Computed values

r2SCAN+rVV10 predicts that H2S adsorbed on bare anatase TiO2(001) (coverage 0.78 per nm², reacted: split into SH (on Ti) and H (on O), 1 S-H bond opened) (remark: not checked against measurements; the real surface's reconstruction is left out; other products may be lower) has an energy of reactive adsorption from the gas phase, negative for exothermic adsorption of -1.67 eV.
RPBE-D3//r2SCAN+rVV10 predicts that HF adsorbed on amorphous HfO2 with 6.7 F per nm² (coverage 0.84 per nm², reacted: split into F (on Hf) and H (on O), 1 F-H bond opened) (remark: not checked against measurements; one small patch, and a learned potential made the glass; the surface is metastable, as it has a lower form; other products may be lower) has an energy of reactive adsorption from the gas phase, negative for exothermic adsorption of -1.21 eV.
RPBE-D3//r2SCAN+rVV10 predicts that adsorbed HfBr4 on a dried amorphous SiO2 surface having strained, exposed Si atoms and 1.4 free OH groups per nm² (coverage 0.69 per nm², reacted: split into HfBr3 (on O and Si) and Br (on Si), 1 Br-Hf bond opened) (remark: the same calculation in r2SCAN+rVV10 missed its lab check; one small patch, and a learned potential made the glass; the surface is metastable, as it has a lower form; other products may be lower) has an energy of reactive adsorption from the gas phase, negative for exothermic adsorption of -3.22 eV.
rev-vdW-DF2 predicts that SiCl4 on the 0.25 ML fcc-O (2×2) precovered Pt(111) surface (coverage 0.94 per nm², reacted: split into SiCl3 (on O and Pt) and Cl (on Pt), 1 Si-Cl bond opened) (remark: not checked against measurements; other products may be lower) has an energy of reactive adsorption from the gas phase, negative for exothermic adsorption of -1.52 eV.
vdW-DF2 predicts that Si(CH3)3Cl(ads) on clean Mo(110) (coverage 0.89 per nm², reacted: split into SiC3H9 (on Mo) and Cl (on Mo), 1 Si-Cl bond opened) (remark: the same calculation in r2SCAN+rVV10 missed its lab check; other products may be lower) has an energy of reactive adsorption from the gas phase, negative for exothermic adsorption of -1.30 eV.
r2SCAN+rVV10 predicts that HfCl4 on clean Si(111)-(2×2) with adatoms and rest atoms (coverage 0.65 per nm², reacted: split into HfCl3 (on Si) and Cl (on Si), 1 Hf-Cl bond opened) (remark: this method missed its lab check; other products may be lower) has an energy of reactive adsorption from the gas phase, negative for exothermic adsorption of -1.53 eV.
r2SCAN+rVV10 predicts that AlMe2Cl adsorbed on bare bixbyite In2O3(111) (coverage 0.56 per nm², reacted: split into AlCH3Cl (on O) and CH3 (on O), 1 Al-C bond opened) (remark: not checked against measurements; electrons probably enter the slab's conduction band, so it's sensitive to the cell and method; counts from the monomer, though the vapour can be largely dimers; other products may be lower) has an energy of reactive adsorption from the gas phase, negative for exothermic adsorption of -2.93 eV.
r2SCAN+rVV10 gives SiHCl3 adsorbate on the unpassivated Ta-terminated θ-TaN(0001) surface (coverage 1.12 per nm², reacted: split into SiH (on Ta) and 3 × Cl (on Ta), 3 Si-Cl bonds opened) (remark: this method missed its lab check; the surface is metastable, as it has a lower form; other products may be lower) an energy of reactive adsorption from the gas phase, negative for exothermic adsorption of -7.56 eV.
r2SCAN+rVV10 predicts that XeF2 on the bare Cu2O(111) surface (coverage 0.81 per nm², reacted: split into Xe (on Cu) and 2 × F (on Cu), 2 Xe-F bonds opened) (remark: not checked against measurements; the gap nearly closes, so it's sensitive to the cell and method; distant slab atoms move, so it may depend on the cell's size; the surface is metastable, as it has a lower form) has an energy of reactive adsorption from the gas phase, negative for exothermic adsorption of -5.44 eV.
RPBE-D3//r2SCAN+rVV10 predicts that Si2Cl6 on hydroxyl-covered rutile SnO2 (110) with μ1-OH and bridging OH densities of 4.7 and 4.7 nm⁻², respectively (coverage 0.78 per nm², reacted: split into SiOCl3 (with O from the surface, unbound), SiCl2 (on O) and Cl (on Sn), 1 Si-Si and 1 Si-Cl bonds opened) (remark: not checked against measurements; electrons probably enter the slab's conduction band, so it's sensitive to the cell and method; depends on the slab's thickness; other products may be lower) has an energy of reactive adsorption from the gas phase, negative for exothermic adsorption of -3.27 eV.
vdW-DF2 predicts that SiHCl3 on the bare nickel (111) surface (coverage 1.20 per nm², reacted: split into SiCl2 (on Ni), H (on Ni) and Cl (on Ni), 1 Si-H and 1 Si-Cl bonds opened) (remark: the same calculation in r2SCAN+rVV10 missed its lab check; other products may be lower) has an energy of reactive adsorption from the gas phase, negative for exothermic adsorption of -1.35 eV.
rev-vdW-DF2 gives HfCp(NMe2)3 adsorbed on Ru(0001), with a full layer of H in fcc hollows (coverage 0.99 per nm², reacted: HfC11H24N3 (with H from the surface, unbound)) (remark: not checked against measurements; other products may be lower) an energy of reactive adsorption from the gas phase, negative for exothermic adsorption of -1.20 eV.
ωB97M-V//r2SCAN+rVV10 gives clean p(2×2) Ge(100) with tilted (buckled) surface dimers and adsorbed HI (coverage 0.78 per nm², reacted: split into I (on Ge) and H (on Ge), 1 I-H bond opened) (remark: the same calculation in r2SCAN+rVV10 missed its lab check) an energy of reactive adsorption from the gas phase, negative for exothermic adsorption of -2.37 eV.
rev-vdW-DF2//r2SCAN+rVV10 gives AlMe2Cl adsorbed on fluorinated rutile GeO2(110), with 5.6 terminal F and 5.6 bridging F per nm² (coverage 0.93 per nm², reacted: AlC2H6FCl (with F from the surface, on F), 1 Al-C bond opened and 1 C-C bond formed) (remark: not checked against measurements; electrons probably enter the slab's conduction band, so it's sensitive to the cell and method; depends on the slab's thickness; counts from the monomer, though the vapour can be largely dimers; other products may be lower) an energy of reactive adsorption from the gas phase, negative for exothermic adsorption of -2.42 eV.
rev-vdW-DF2//r2SCAN+rVV10 gives ZnEt2 adsorbed on bare β-Si3N4(0001) (coverage 0.67 per nm², reacted: split into ZnC2H5 (on N and Si) and C2H5 (on Si), 1 Zn-C bond opened) (remark: not checked against measurements; the surface is metastable, as it has a lower form; other products may be lower) an energy of reactive adsorption from the gas phase, negative for exothermic adsorption of -3.92 eV.
ωB97M-V//r2SCAN+rVV10 predicts that SiHCl3 adsorbed on hydroxylated monoclinic ZrO2(-111), with 4.5 bridging OH per nm² (coverage 0.75 per nm², reacted: split into SiHCl2 (on O and Zr) and Cl (on Zr), 1 Si-Cl bond opened) (remark: not checked against measurements; other products may be lower) has an energy of reactive adsorption from the gas phase, negative for exothermic adsorption of -2.44 eV.